Simulation summary

Crystal & Space group & Case & Functional & Remark & Result \\
\hline
SiH on the Si-terminated (110) surface of Mo3Si precovered with 5.9 O/nm² & - & 1.35 nm² cell & RPBE//rev-vdW-DF2 & the same calculation in rev-vdW-DF2 missed its lab check on clean surfaces & energy of formation from SiH4(g) and H2(g) -0.18 eV \\
low-density non-crystalline InGaZnO4 (mass density 5.24 g/cm³) & - & O atom (neighbours Zn at 1.87 Å (which has 4 O), In at 2.00 Å (4 O), In at 2.16 Å (6 O)), defect-free, quenched sample 7, 1 eV broadening, energy scale calibrated to ZnO's measured peak & LAK with a full core hole on r2SCAN geometries & not checked against measurements; a learned potential made the glass & σ_peak (O K-edge absorption, 1st of 4 peaks) 0.48 Mb; O K-edge XANES peak height (absolute cross section, 2nd of 4 peaks) 0.86 Mb; O K-edge XANES peak cross-section (peak 3 of 4) 0.70 Mb; cross section at the 4th of 4 maxima in the O K-edge XANES 0.40 Mb \\
O vacancy with added NH near the interface of amorphous Al2O3 on ZnO(11-20) & - & 0.5 Å into the amorphous Al2O3 from interface 1 & HISS & one site in one model; shallow levels aren't counted; its depth differs with its charge & equilibrium charge state with E_F = E_VBM of ZnO 2 e; stable charge state at the CBM of ZnO 0.00 e \\
α-quartz SiO2 & P3221 & F on O's site next to interstitial H, net spin 0 μB at charge +2 and 1 μB at charge +1, in a metastable form at charge +1 & HSE06 hybrid DFT & one charge is never the lowest (negative U); the pair isn't bound at some charges & mass-weighted atomic displacement between the relaxed +2 and +1 charge states 9.11 amu^½ Å; largest atomic displacement between the +2 and +1 charge states 0.73 Å \\
bare Rh(111) & - & surface Rh atom (bonded to 9 Rh, and to Cl of the adsorbate; level with the adsorbate-free surface's top heavy atom; one of 6 alike) beside intact adsorbed WCl6, coverage 1.01 per nm² & PBEsol ΔSCF on r2SCAN+rVV10 geometries & its lab check passed, but had no case like this; at best metastable, as a reacted form is lower & Rh 3d5/2 binding energy (referenced to the Fermi level, calibrated to one measured line) 306.96 eV; Rh 3d5/2 core-level shift with respect to the substrate line -0.26 eV \\
SiC & F-43m & substitutional As on the Si site at the Si-core 90° Shockley partial, Burgers vector 1/6⟨112⟩, line along ⟨110⟩, glide plane (111), core structure: glide set, with the double-period reconstruction, one defect per 12.3 Å of line & HSE06 on r2SCAN geometries & the same calculation in r2SCAN missed its lab check in Si & E_b to the dislocation (q = +1, E_b > 0 attractive) 0.86 eV \\
amorphous indium gallium oxide with an atomic In:Ga ratio of 1:2 & - & In atom (neighbours O at 2.05, 2.09, 2.11 and 2.11 Å; nearest metal Ga at 3.18 Å; 4.82 Å from the defect) at an O vacancy holding one H (charge 0; as H on metal; the missing O was bonded to 1 In and 2 Ga; nearest metals Ga at 1.8 Å, In at 2.2 Å, Ga at 2.3 Å, Ga at 3.3 Å and Ga at 3.7 Å) & LAK on r2SCAN geometries & not checked against measurements; a learned potential made the glass; the isotropic part lacks core polarization; this form is never the stable one in HSE06 & isotropic part of the ¹¹⁵In hyperfine tensor 33.0 MHz; weakest principal hyperfine coupling to the indium-115 nucleus 19.0 MHz; ¹¹⁵In HFCC (intermediate-magnitude principal component) 22.0 MHz; ¹¹⁵In A-tensor principal value (largest by absolute value) 59.0 MHz \\
Ru–ligand bond scission on Al/Ru-terminated RuAl(110) (Ru(cyclo[C(CH2CH2)CHCHCHCH])* → Ru* + cyclo[C(CH2CH2)CHCHCHCH]*) & - & - & rev-vdW-DF2 & the saddle has no imaginary mode on a rigid slab; a much lower path may exist; DFT didn't follow the whole path & ruthenium-carbon distance in the activated complex (bond being broken) 2.96 Å; transition-state net Bader charge of the adsorbate -1.39 e; ZPE correction to E_a,fwd -0.02 eV \\
Zn2SnO4 (P4122) doped with 3.1×10^21 cm^-3 Sb on Sn sites (25% substitution) & - & periodic array of neutral dopants, at the undoped r2SCAN lattice, no spin-orbit coupling & TASK on r2SCAN geometries & not checked against measurements & Fermi level relative to the conduction band minimum of the undoped host at the same electron concentration with a jellium background 1.843 eV \\
OH⁻-mediated Ge–O cleavage of Ge(OH)2F-OSiH3, a cluster model of oxidized SiGe, in aqueous solution & - & 3 further explicit waters, etchant at 1 mol/L, associative path & LC-ωPBE-D3(BJ)/SMD//B3LYP-D4 & this method missed its lab check; in ωB97M-V/SMD it lies below a neighboring minimum, so is no barrier from that side & Gibbs free energy of TS3 (2 H transfers) relative to the separated reactants at 25 °C 4.0 kJ mol⁻¹ \\
uncovered (100) face of Si0.5Ge0.5, reconstructed into asymmetric dimers with primitive (2×2) periodicity & - & C atom (bonded to 2 C and O) of intact adsorbed acetylacetone (enol), coverage 0.82 per nm² & HSE06 ΔSCF on r2SCAN+rVV10 geometries & one random arrangement of the alloy; less sure, as electrons probably drifted into a level that the hole pulls down & C 1s binding energy (referenced to the vacuum level of the adsorbate-free surface, calibrated to one measured line) 290.89 eV \\
ZB GaAs & - & interstitial Ru (Ru_i), net spin 0 μB at charge +2 and 1 μB at charge +1 & r2SCAN meta-GGA & such energies were too low in their lab check & E_em^vert (e⁻ capture, initial q = +2) 0.70 eV; vertical absorption energy for exciting a valence band electron to the defect at charge +2 0.25 eV \\